Calculated properties

compound & space group & case & method & result \\
\hline
MoWAl$_{4}$ & #65 & - & optB86b-vdW & computed bandgap 0.0 eV \\
W3Al5 & Pmmm & - & rev-vdW-DF2 & density of states within about 0.2 eV of the Fermi energy 0.490 states/eV per atom \\
TlIn$_{4}$Br$_{3}$I$_{2}$ & #12 & - & DFT-r2SCAN & electron effective mass m* 0.29 m_e \\
LaRu$_{2}$Ga$_{2}$B & #123 & - & PBEsol+DMFT & largest long-lived d-shell local moment in the paramagnetic state 0.065 μ_B; max. instantaneous d moment 1.477 μ_B; mass enhancement m*/m 1.081 \\
AgCNS & #160 & - & DFT-r2SCAN & softest optical mode frequency at q = 0 (negative if unstable) 51.35 cm^-1; average high-frequency dielectric constant 3.359; orientationally averaged refractive index in the long-wavelength limit 1.833; birefringence (n$_{e}$ − n$_{o}$) 0.274 \\
NbF$_{2}$Cl$_{2}$ & #13 & at 4.5 GPa & DFT-PBEsol & density of states within about 0.2 eV of the Fermi energy 0.948 states/eV per atom \\
Hf2GeN & P63/mmc & - & SevenNet-l3i5 (machine-learned potential) & mean atomic volume 15 Å³ per atom \\
K$_{2}$TeCl$_{4}$I$_{2}$ & #87 & - & DFT-PBEsol & electron effective mass m* 0.60 m_e \\
Nb$_{5}$Pt & #65 & - & DFT-r2SCAN & θ$_{D}$^el 330.9 K \\
BaPbBO$_{3}$Br & #143 & - & HSE06+BSE & binding energy E$_{bind}$ of the lowest momentum-direct exciton 1.073 eV; first bright exciton energy E$_{X}$ 4.314 eV; BSE refractive index at 589 nm 1.999 \\
Zr$_{2}$PdAl$_{2}$ & #127 & - & DFT-r2SCAN & formation enthalpy -0.7 eV atom⁻¹ \\
Y6InAgZn4 & I4/mmm & - & DFT-r2SCAN & formation enthalpy -0.4 eV atom⁻¹ \\